Simulation summary

amorphous phase of Zr2Al2O7, reaction Zr-O + NH3 → Zr-NH2 + H-O of one molecule with one Zr-O bond, initial state, molecule next to a typical 2.02 Å bond, attacked Zr [7 O], leaving O [1 Al, 2 Zr, 106° and 121° to the bond] by r2SCAN+rVV10 (remark: a learned potential made the glass; other bonds change too) -> partial charge of the attacked zirconium from Bader analysis 2.65 e, Bader charge of the leaving oxygen -1.40 e, q_Bader(N of the molecule) -1.46 e, Bader charge on the transferred H atom 0.50 e